Simulation summary

HSE06 predicts that C₁₃H₁₀BrNO₂ [P1̄] has a calculated band-gap energy of 2.95 eV. HSE06 gives BaCaPb [Pnma] a calculated band-gap energy of 0.60 eV.